With r2SCAN meta-GGA, we obtain for hexagonal InPt5 in P-62m (-0.8% biaxial strain in the (0001) plane) a volume of 15.9 Å³ per atom.